First-principles data

Within r2SCAN+rVV10, a (001) slab of Li₄CuGa₂AsS₈ (P4̄2m, tetragonal) is found to have a specific surface energy of 0.66 J m-2.